{"formula": "Na2PtBr6", "sg": "R-3", "xc": "r²SCAN+rVV10", "Bader partial charge averaged over Na sites [e]": 0.87, "Bader partial charge averaged over Pt sites [e]": 0.66, "Bader partial charge averaged over Br sites [e]": -0.40}
{"formula": "TaBa2N3", "sg": "No. 63", "xc": "DFT (r2SCAN)", "average volume per atom [A^3/atom]": 21.1}
{"formula": "NiMgSr", "sg": "No. 71", "xc": "DFT (r2SCAN)", "absolute value of the nuclear quadrupole coupling constant of magnesium [MHz]": 3.82, "frequency of the uppermost Mg NQR line [MHz]": 1.02, "nickel electric field gradient (Vzz) [×10²¹ V/m²]": -2.31, "EFG asymmetry parameter η at the Ni site": 0.65, "absolute value of the nuclear quadrupole coupling constant of nickel [MHz]": 9.05, "frequency of the uppermost Ni NQR line [MHz]": 4.83}
{"formula": "Ti4Cu2Ga5", "sg": "P2/m", "xc": "DFT (r2SCAN)", "Fermi-level DOS projected onto Ti 3d orbitals (per eV per Ti atom)": 1.17, "Fermi-level DOS projected onto Cu 3d orbitals (per eV per Cu atom)": 0.15, "Fermi-level DOS projected onto Ga 4s orbitals (per eV per Ga atom)": 0.019, "Fermi-level DOS projected onto Ga 4p orbitals (per eV per Ga atom)": 0.20}
{"formula": "AlAg2CuY4", "sg": "No. 166", "xc": "DFT (r2SCAN)", "real permittivity ε′ at 633 nm": -1.1, "ε″(633 nm)": 12}
{"formula": "MoO9HS2", "sg": "No. 14", "xc": "r²SCAN+U+rVV10", "formation energy per atom [eV atom⁻¹]": -1.52}
{"formula": "Ga3FeMn2", "sg": "No. 64", "xc": "DFT (r2SCAN)", "Mn 3d orbital occupancy per atom": 5.7, "Mn 3d-band center vs. EF (occupied states) [eV]": -2.59, "Fe 3d orbital occupancy per atom": 6.8, "Fe 3d-band center vs. EF (occupied states) [eV]": -2.64, "Ga 4s orbital occupancy per atom": 1.1, "Ga 4s-band center vs. EF (occupied states) [eV]": -7.38}
{"formula": "IrCa5", "sg": "No. 62", "xc": "DFT (r2SCAN)", "calculated electronic band gap [eV]": 0.00}
{"formula": "PtPd3Mo2", "sg": "No. 25", "xc": "DFT (r2SCAN)", "ratio of absorption cross-section to particle volume for a small sphere suspended in water at wavelengths of 400 to 700 nm [μm²/μm³]": 7.6, "ratio of absorption cross-section to particle volume for a small sphere suspended in water at wavelengths of 700 to 1350 nm [μm²/μm³]": 3.4}
{"formula": "Pa3TeBr7", "sg": "No. 156", "xc": "r²SCAN+rVV10", "calculated electronic band gap [eV]": 0.55}
{"formula": "CuNi4La2Ge3", "sg": "No. 115", "xc": "DFT (r2SCAN)", "nearest-neighbour bond length d(Ni–Ge) [angstrom]": 2.40, "nearest-neighbour bond length d(Ni–Cu) [angstrom]": 2.41, "nearest-neighbour bond length d(La–Cu) [angstrom]": 3.16}
{"formula": "TiAmCdSbO7", "sg": "No. 74", "xc": "DFT (r2SCAN)", "spontaneous magnetization [T]": 0.51}
{"formula": "CoCaKCl5", "sg": "No. 15", "xc": "r²SCAN+U+rVV10", "Neel temperature [K]": 0.65, "magnetic transition temperature (MFA) [K]": 1.1, "asymptotic Curie temperature [K]": -1.3, "energy span of the magnon dispersion [meV]": 0.21, "maximum magnon velocity v_max [km s⁻¹]": 0.13, "lowest magnon velocity [km s⁻¹]": 0.03}
{"formula": "RhNaSeS", "sg": "No. 160", "xc": "DFT (r2SCAN)", "formation energy per atom [eV atom⁻¹]": -0.86}
{"formula": "InLa5", "sg": "No. 65", "xc": "DFT (r2SCAN)", "G [GPa]": 16.7, "tensile modulus [GPa]": 41.8, "Poisson's ratio σ": 0.25, "mass density [g/cm³]": 6.56, "hydrostatic bulk modulus [GPa]": 27.5, "universal anisotropic index": 0.88}
{"formula": "AlCuZr4", "sg": "No. 124", "xc": "DFT (r2SCAN)", "average volume per atom [A^3/atom]": 20.0}
{"formula": "Zn2Se3O8", "sg": "C2/c", "xc": "DFT (r2SCAN)", "nearest-neighbour bond length d(Se–O) [angstrom]": 1.68, "nearest-neighbour bond length d(Zn–O) [angstrom]": 2.01}
{"formula": "TcFr2Cl6", "sg": "No. 225", "xc": "r²SCAN+rVV10", "average volume of francium atoms by Bader partitioning [Å^3]": 39.2, "average volume of technetium atoms by Bader partitioning [Å^3]": 12.3, "average volume of chlorine atoms by Bader partitioning [Å^3]": 30.3}
{"formula": "ZnAu3Ba2Sb4", "sg": "No. 115", "xc": "r²SCAN+rVV10", "interband part of Im ε(ω) at a photon energy of 3 eV": 15, "interband part of Im ε(ω) at a photon energy of 5 eV": 7.0}
{"formula": "Al12NiMn", "sg": "No. 38", "xc": "DFT (r2SCAN)", "mass density [g/cm³]": 3.46}
{"formula": "GaNiMnCr", "sg": "No. 216", "xc": "DFT (r2SCAN)", "nearest-neighbour bond length d(Cr–Ga) [angstrom]": 2.55, "nearest-neighbour bond length d(Cr–Mn) [angstrom]": 2.55, "nearest-neighbour bond length d(Mn–Ni) [angstrom]": 2.55}
{"formula": "Co2MnTi3", "sg": "No. 123", "xc": "DFT (r2SCAN)", "intraband plasma frequency [eV]": 4.06, "square root of the mean-square Fermi velocity [×10⁵ m/s]": 4.35, "bulk resistivity × electron mean free path [×10⁻¹⁶ Ω m²]": 13.5, "smallest principal plasma frequency [eV]": 3.90, "Drude plasma energy (maximum over directions) [eV]": 4.38, "ρ0λ along the best axis [×10⁻¹⁶ Ω m²]": 11.3}
{"formula": "LiFeInF6", "sg": "P42nm", "xc": "r²SCAN+U", "mean atomic spin moment of iron including its induced spin density [μB]": 4}
{"formula": "Al2BaSi3O4N4", "sg": "No. 36", "xc": "DFT (r2SCAN)", "O 2p orbital occupancy per atom": 5.2, "occupied O 2p band center relative to the valence band maximum [eV]": -3.26, "N 2p orbital occupancy per atom": 4.6, "occupied N 2p band center relative to the valence band maximum [eV]": -2.96}